Simulation summary

Within r2SCAN-D4 on a saddle from the learned potential OrbMol-v2, the insertion channel of the gas-phase SiF2 + TiBr4 reaction leading to Ti(SiBrF2)Br3 (remark: not checked against measurements; DFT didn't confirm this saddle) is found to have a transition-state electronic energy relative to the separated reactants (singlet path, step 1 of 2) of -14.6 kJ/mol and a transition-state electronic energy relative to the separated reactants (singlet path, step 2 of 2) of -57.3 kJ/mol.
the abstraction AlH(CH3)2(g) + Cl(g) → Al(CH3)2(g) + HCl(g) was studied in ωB97M-V on a saddle from the learned potential OrbMol-v2 (remark: not checked against measurements; DFT didn't confirm this saddle), where its transition-state electronic energy relative to the separated reactants (doublet path) equals -82.0 kJ/mol.
the gas-phase oxidative addition PtCl2(CO)2 + CH3CH2I → Pt(C2H5)Cl2I(CO)2 was studied in ωB97M-V on a saddle from the learned potential OrbMol-v2 (remark: not checked against measurements; DFT didn't confirm this saddle; backside and radical paths weren't searched), where its transition-state electronic energy relative to the separated reactants (singlet path) equals 201.4 kJ/mol.
Within r2SCAN-D4 on a saddle from the learned potential OrbMol-v2, the homogeneous gas reaction in which Rh(CH2CHCH2)(CO)2 and Zn(C2H5)2 swap ligands to yield Rh(C2H5)(CO)2 and Zn(CH2CHCH2)(C2H5) (remark: not checked against measurements; DFT didn't confirm this saddle) is found to have a transition-state electronic energy relative to the separated reactants (singlet path) of 0.2 kJ/mol.
Within PBE0-D3(BJ) on a saddle from the learned potential OrbMol-v2, the gas-phase silylation Ir(CH2CHCH2)(CO)3 + SiH4 → Ir(SiH3)(CO)3 + CH3CHCH2 (remark: not checked against measurements; DFT didn't confirm this saddle) is found to have a transition-state electronic energy relative to the separated reactants (singlet path, step 1 of 2) of 38.7 kJ/mol.
Within ωB97M-V on a saddle from the learned potential OrbMol-v2, the gas-phase oxidative addition Ir(MeCp) + H2 → IrH2(MeCp) (remark: not checked against measurements; DFT didn't confirm this saddle; strong spin-orbit coupling is left out) is found to have a transition-state electronic energy relative to the separated reactants (triplet path) of -2.2 kJ/mol.
Within PBE0-D3(BJ) on a saddle from the learned potential OrbMol-v2, the gas-phase protolysis Ru(CH3)Cp(CO)2 + HCl → RuCpCl(CO)2 + CH4 (remark: not checked against measurements; DFT didn't confirm this saddle) is found to have a transition-state electronic energy relative to the separated reactants (singlet path, step 2 of 2) of 66.3 kJ/mol.
the gas-phase ligand exchange Zn(C2H5)2 + Al(CH3)3 → Zn(C2H5)(CH3) + Al(C2H5)(CH3)2 was studied in ωB97M-V on a saddle from the learned potential OrbMol-v2 (remark: not checked against measurements; DFT didn't confirm this saddle), where its transition-state electronic energy relative to the separated reactants (singlet path) equals -51.6 kJ/mol.